1. SnSi11 (Pmm2, No. 25): GFN1-xTB (tight binding) volume 23 Å³ per atom
2. Ca2Zn3STe4 (R3m, No. 160): MACE-MPA-0 (machine-learned potential) elastic constant C44 6.76 GPa, Poisson's ratio (Hill average) 0.360, longitudinal speed of sound in a polycrystal 3.581 km/s, transverse speed of sound in a polycrystal 1.674 km/s, elastic Debye temperature 175.1 K
3. TaPt2 (Cmcm, No. 63), under uniaxial strain of -1.5% in the [100] direction: MACE-MPA-0 (machine-learned potential) energy relative to the unstrained cell 4.144 meV/atom, uniaxial stress, positive in tension -5.492 GPa
4. AgPtCuAl (Pmmm, No. 47): optB88-vdW volume 15 Å³ per atom